scalar-relativistic Hartree-Fock run on isolated neutral He–Fe atom pair, lowest-energy state found, with respect to the isolated atoms (remark: not checked against measurements) finished: energy relative to the separated atoms at R = 2 Å = 0.841 eV, energy relative to the separated atoms at R = 2.2 Å = 0.573 eV, energy relative to the separated atoms at R = 2.4 Å = 0.386 eV, energy relative to the separated atoms at R = 2.6 Å = 0.256 eV, energy relative to the separated atoms at R = 2.8 Å = 0.168 eV, energy relative to the separated atoms at R = 3 Å = 0.109 eV
scalar-relativistic r2SCAN run on isolated neutral Na–Ta atom pair, lowest-energy state found, with respect to the isolated atoms (remark: not checked against measurements; lacks spin-orbit coupling, which matters here) finished: energy relative to the separated atoms at R = 1.5 Å = 12.02 eV, energy relative to the separated atoms at R = 1.6 Å = 8.212 eV, energy relative to the separated atoms at R = 1.8 Å = 4.015 eV, energy relative to the separated atoms at R = 2 Å = 1.960 eV, energy relative to the separated atoms at R = 2.2 Å = 0.628 eV, energy relative to the separated atoms at R = 2.4 Å = -0.123 eV
scalar-relativistic Hartree-Fock run on isolated neutral Ti–Tl atom pair, lowest-energy state found, with respect to the isolated atoms (remark: not checked against measurements; lacks spin-orbit coupling, which matters here) finished: energy relative to the separated atoms at R = 1 Å = 186.0 eV, energy relative to the separated atoms at R = 1.1 Å = 124.0 eV, energy relative to the separated atoms at R = 1.2 Å = 84.32 eV, energy relative to the separated atoms at R = 1.3 Å = 58.20 eV, energy relative to the separated atoms at R = 1.4 Å = 40.68 eV, energy relative to the separated atoms at R = 1.5 Å = 28.74 eV
scalar-relativistic MP2 run on isolated neutral Rb–Y atom pair, lowest-energy state found, with respect to the isolated atoms (remark: not checked against measurements) finished: energy relative to the separated atoms at R = 2.8 Å = 0.979 eV, energy relative to the separated atoms at R = 3 Å = 0.699 eV, energy relative to the separated atoms at R = 3.25 Å = 0.531 eV
scalar-relativistic CCSD(T) run on isolated neutral I–Pt atom pair, lowest-energy state found, with respect to the isolated atoms (remark: not checked against measurements) finished: energy relative to the separated atoms at R = 0.45 Å = 6144.3 eV, energy relative to the separated atoms at R = 0.5 Å = 4441.8 eV, energy relative to the separated atoms at R = 0.7 Å = 1441.6 eV, energy relative to the separated atoms at R = 0.8 Å = 861.3 eV, energy relative to the separated atoms at R = 0.9 Å = 535.3 eV, energy relative to the separated atoms at R = 1 Å = 340.3 eV
scalar-relativistic ωB97M-V run on isolated neutral Si–Hf atom pair, lowest-energy state found, with respect to the isolated atoms (remark: not checked against measurements) finished: energy relative to the separated atoms at R = 0.6 Å = 782.0 eV, energy relative to the separated atoms at R = 0.7 Å = 458.5 eV, energy relative to the separated atoms at R = 0.8 Å = 287.0 eV
scalar-relativistic CCSD(T) run on an isolated pair of neutral Co and Bi atoms, lowest electronic state found, relative to the separate atoms (remark: not checked against measurements; lacks spin-orbit coupling, which matters here; less sure, as one determinant describes the pair poorly) finished: energy relative to the separated atoms at R = 1.2 Å = 80.55 eV, energy relative to the separated atoms at R = 1.3 Å = 51.96 eV, energy relative to the separated atoms at R = 1.8 Å = 4.656 eV, energy relative to the separated atoms at R = 2 Å = 0.818 eV
scalar-relativistic CCSD(T) run on isolated neutral Al–La atom pair, lowest-energy state found, with respect to the isolated atoms (remark: not checked against measurements) finished: energy relative to the separated atoms at R = 0.7 Å = 473.2 eV, energy relative to the separated atoms at R = 0.8 Å = 296.2 eV, energy relative to the separated atoms at R = 0.9 Å = 196.4 eV, energy relative to the separated atoms at R = 1 Å = 137.1 eV, energy relative to the separated atoms at R = 1.1 Å = 98.21 eV, energy relative to the separated atoms at R = 1.2 Å = 70.21 eV
scalar-relativistic CCSD(T) run on isolated neutral Ti–Fe atom pair, lowest-energy state found, with respect to the isolated atoms (remark: not checked against measurements) finished: energy relative to the separated atoms at R = 0.25 Å = 6536.0 eV, energy relative to the separated atoms at R = 0.3 Å = 4181.1 eV, energy relative to the separated atoms at R = 0.35 Å = 2804.0 eV, energy relative to the separated atoms at R = 0.4 Å = 1969.9 eV, energy relative to the separated atoms at R = 0.45 Å = 1437.5 eV, energy relative to the separated atoms at R = 0.5 Å = 1048.8 eV
scalar-relativistic r2SCAN run on isolated neutral As–Rh atom pair, lowest-energy state found, with respect to the isolated atoms (remark: not checked against measurements) finished: energy relative to the separated atoms at R = 1.3 Å = 37.08 eV, energy relative to the separated atoms at R = 1.4 Å = 21.34 eV, energy relative to the separated atoms at R = 1.5 Å = 11.48 eV, energy relative to the separated atoms at R = 1.6 Å = 5.325 eV, energy relative to the separated atoms at R = 1.8 Å = -0.665 eV, energy relative to the separated atoms at R = 2 Å = -2.416 eV
scalar-relativistic CCSD(T) run on isolated neutral Zr–Re atom pair, lowest-energy state found, with respect to the isolated atoms (remark: not checked against measurements; lacks spin-orbit coupling, which matters here) finished: energy relative to the separated atoms at R = 1.1 Å = 133.2 eV, energy relative to the separated atoms at R = 1.2 Å = 79.79 eV, energy relative to the separated atoms at R = 1.3 Å = 46.66 eV, energy relative to the separated atoms at R = 1.4 Å = 26.01 eV, energy relative to the separated atoms at R = 1.5 Å = 13.27 eV, energy relative to the separated atoms at R = 1.6 Å = 5.624 eV
scalar-relativistic MP2 run on an isolated pair of neutral Ge and Pt atoms, lowest electronic state found, relative to the separate atoms (remark: not checked against measurements; lacks spin-orbit coupling, which matters here) finished: energy relative to the separated atoms at R = 1.6 Å = 4.676 eV, energy relative to the separated atoms at R = 1.8 Å = -2.941 eV, energy relative to the separated atoms at R = 2 Å = -5.361 eV
scalar-relativistic ωB97M-V run on isolated neutral Mo–Cs atom pair, lowest-energy state found, with respect to the isolated atoms (remark: not checked against measurements) finished: energy relative to the separated atoms at R = 1.4 Å = 56.71 eV, energy relative to the separated atoms at R = 1.5 Å = 38.17 eV, energy relative to the separated atoms at R = 1.6 Å = 25.52 eV, energy relative to the separated atoms at R = 1.8 Å = 11.31 eV, energy relative to the separated atoms at R = 2 Å = 4.985 eV, energy relative to the separated atoms at R = 2.2 Å = 2.341 eV
scalar-relativistic LDA run on an isolated pair of neutral K and Ru atoms, lowest electronic state found, relative to the separate atoms (remark: not checked against measurements) finished: energy relative to the separated atoms at R = 0.6 Å = 848.8 eV, energy relative to the separated atoms at R = 0.7 Å = 509.0 eV, energy relative to the separated atoms at R = 0.8 Å = 300.0 eV, energy relative to the separated atoms at R = 0.9 Å = 178.7 eV, energy relative to the separated atoms at R = 1 Å = 109.7 eV, energy relative to the separated atoms at R = 1.1 Å = 68.86 eV
scalar-relativistic r2SCAN run on an isolated pair of neutral Ni and Sn atoms, lowest electronic state found, relative to the separate atoms (remark: not checked against measurements) finished: energy relative to the separated atoms at R = 0.3 Å = 8730.2 eV, energy relative to the separated atoms at R = 0.35 Å = 5874.5 eV, energy relative to the separated atoms at R = 0.4 Å = 4095.9 eV, energy relative to the separated atoms at R = 0.45 Å = 2953.5 eV, energy relative to the separated atoms at R = 0.5 Å = 2116.3 eV, energy relative to the separated atoms at R = 0.6 Å = 1120.1 eV
scalar-relativistic LDA run on isolated neutral As–Zr atom pair, lowest-energy state found, with respect to the isolated atoms (remark: not checked against measurements) finished: energy relative to the separated atoms at R = 0.3 Å = 8374.5 eV, energy relative to the separated atoms at R = 0.35 Å = 5649.3 eV, energy relative to the separated atoms at R = 0.4 Å = 3903.8 eV, energy relative to the separated atoms at R = 0.45 Å = 2799.2 eV, energy relative to the separated atoms at R = 0.5 Å = 2075.6 eV, energy relative to the separated atoms at R = 0.6 Å = 1109.5 eV
scalar-relativistic PBE0 run on an isolated pair of neutral Be and Tl atoms, lowest electronic state found, relative to the separate atoms (remark: not checked against measurements; lacks spin-orbit coupling, which matters here) finished: energy relative to the separated atoms at R = 2.2 Å = -0.308 eV, energy relative to the separated atoms at R = 2.4 Å = -0.584 eV
scalar-relativistic PBE0 run on isolated neutral Zn–Nb atom pair, lowest-energy state found, with respect to the isolated atoms (remark: not checked against measurements) finished: energy relative to the separated atoms at R = 2.2 Å = 0.393 eV, energy relative to the separated atoms at R = 2.4 Å = -0.174 eV, energy relative to the separated atoms at R = 2.6 Å = -0.418 eV
scalar-relativistic Hartree-Fock run on isolated neutral Sn–W atom pair, lowest-energy state found, with respect to the isolated atoms (remark: not checked against measurements) finished: energy relative to the separated atoms at R = 0.9 Å = 452.9 eV, energy relative to the separated atoms at R = 1 Å = 288.2 eV
scalar-relativistic MP2 run on isolated neutral V–Co atom pair, lowest-energy state found, with respect to the isolated atoms (remark: not checked against measurements) finished: energy relative to the separated atoms at R = 0.7 Å = 286.9 eV, energy relative to the separated atoms at R = 0.8 Å = 160.5 eV, energy relative to the separated atoms at R = 0.9 Å = 91.18 eV, energy relative to the separated atoms at R = 1 Å = 49.94 eV, energy relative to the separated atoms at R = 1.2 Å = 9.339 eV
scalar-relativistic LDA run on isolated neutral Cu–Tc atom pair, lowest-energy state found, with respect to the isolated atoms (remark: not checked against measurements) finished: energy relative to the separated atoms at R = 0.7 Å = 558.0 eV, energy relative to the separated atoms at R = 0.8 Å = 319.3 eV, energy relative to the separated atoms at R = 0.9 Å = 190.7 eV, energy relative to the separated atoms at R = 1 Å = 116.3 eV, energy relative to the separated atoms at R = 1.1 Å = 71.25 eV, energy relative to the separated atoms at R = 1.2 Å = 43.48 eV
scalar-relativistic CCSD(T) run on isolated neutral Ti–Bi atom pair, lowest-energy state found, with respect to the isolated atoms (remark: not checked against measurements; lacks spin-orbit coupling, which matters here) finished: energy relative to the separated atoms at R = 2 Å = 2.005 eV, energy relative to the separated atoms at R = 2.2 Å = 0.075 eV, energy relative to the separated atoms at R = 2.4 Å = -0.909 eV
scalar-relativistic CCSD(T) run on isolated neutral F–Cu atom pair, lowest-energy state found, with respect to the isolated atoms (remark: not checked against measurements) finished: energy relative to the separated atoms at R = 1 Å = 29.97 eV, energy relative to the separated atoms at R = 1.1 Å = 15.35 eV, energy relative to the separated atoms at R = 1.2 Å = 6.511 eV, energy relative to the separated atoms at R = 1.3 Å = 1.322 eV, energy relative to the separated atoms at R = 1.4 Å = -1.599 eV, energy relative to the separated atoms at R = 1.5 Å = -3.144 eV
scalar-relativistic Hartree-Fock run on isolated neutral P–Re atom pair, lowest-energy state found, with respect to the isolated atoms (remark: not checked against measurements) finished: energy relative to the separated atoms at R = 0.25 Å = 10428.4 eV, energy relative to the separated atoms at R = 0.3 Å = 6650.4 eV, energy relative to the separated atoms at R = 0.35 Å = 4456.1 eV, energy relative to the separated atoms at R = 0.4 Å = 3098.3 eV, energy relative to the separated atoms at R = 0.45 Å = 2195.4 eV, energy relative to the separated atoms at R = 0.5 Å = 1579.5 eV